Simulation summary

compound & case & method & remark & result \\
\hline
interstitial H atom in the vicinity of the a-HfO2/a-SiO2 interface & site in a-HfO2 at 1.8 Å from interface no. 1, bound to 1 O in the +1 state and to 2 Hf in the -1 state & HSE & one site in one model; a metastable level; the H stays a proton, with its electrons on the stack's own atoms; not converged with the cell's size; this method missed its lab check; includes rebonding & vertical CTL (-1 → 0) referenced to the VBM of a-HfO2 0.22 eV; relaxation energy after the vertical transition from charge -1 to 0 2.71 eV; ΔQ (0/-1) 22.3 amu^½ Å \\
an O vacancy near the interface of amorphous HfO2 on amorphous Al2O3 & 1.9 Å into the amorphous HfO2 from interface 1, at a site bonded to 3 Hf & HSE & one site in one model; a metastable level; the glass itself may hold the carrier; the defect moves or rebonds away from this site; a lower structure may be missing; this method missed its lab check; includes rebonding & vertical CTL (+1 → +2) referenced to the VBM of a-HfO2 2.08 eV; ΔQ (+2/+1) 19.1 amu^½ Å \\